Simulation summary

Crystal; Space group; Case; Functional; r_min(K–S), charge state q = +1 [Å]; Magnitude of the K displacement from its lattice site for defect charge +1 [Å]; r_min(K–S), charge state q = 0 [Å]; Magnitude of the K displacement from its lattice site for defect charge 0 [Å]; r_min(K–S), charge state q = -1 [Å]; Magnitude of the K displacement from its lattice site for defect charge -1 [Å]
cubic ordered ZnSe0.25S0.75; P-43m, no. 215; K at the Zn position, chemically ordered alloy; DD-RSH-CAM; 2.74; 1.67; 2.78; 0.40; 2.74; 0.33